First-principles data

AlNb₃C₂N₂ (No. 156) | DFT-PBEsol | average DOS within approximately ±0.4 eV of the Fermi level 0.492 states/eV per atom
SnSi4CGe4 (I-4m2) | BLYP | average DOS within approximately ±0.4 eV of the Fermi level 0.157 states/eV per atom